Calculated properties

aluminum nitride, V_Al–Y_Al, charge -1, spin 1, about Cs symmetry, nucleus: Al with 4 N at 1.86 to 1.89 Å, 1.86 Å from the atom with the most spin, mean of 2 alike by r2SCAN on HSE06 geometries → ²⁷Al quadrupolar coupling constant 3.25 MHz, ∫(ρ↑ − ρ↓) dV over the atom's Voronoi cell -0.005 electrons
α-Al2O3 (R-3c), La on Al's site next to interstitial Cu, charge 0, spin 1/2, about C1 symmetry, nucleus: Al with 6 O at 1.77 to 2.11 Å, 4.08 Å from the atom with the most spin by DFT-HSE06 (remark: this charge is never the stable one) → ²⁷Al quadrupolar coupling constant -15.5 MHz, EFG asymmetry parameter η 0.05, ∫(ρ↑ − ρ↓) dV over the atom's Voronoi cell 0.006 electrons, PAW-sphere s spin population of the atom 0.003 electrons, p-projected spin magnetization within the atom's PAW sphere 0.003 electrons, integrated d spin density inside the atomic PAW sphere 0.001 electrons